Simulation summary

crystal, system, method, remark, quadrupole coupling C_Q of ¹¹⁵In [MHz]
reduced-density amorphous InGaZnO4 (ρ = 5.53 g cm⁻³), "In atom (bonded to 5 O; 2.97 Å from the defect) at an O vacancy holding one H (charge -1; as H on metal; the missing O was bonded to 4 In; nearest metals In at 1.9 Å, In at 2.0 Å, In at 2.5 Å, In at 2.7 Å and Ga at 3.6 Å)", LAK on r2SCAN geometries, "such values missed their lab check, which had only other elements; a learned potential made the glass; metals trap two of the electrons, and in HSE06 such forms are almost never as stable as charge +1; includes a lasting rearrangement of the glass; the sign means little, as η is near 1", -287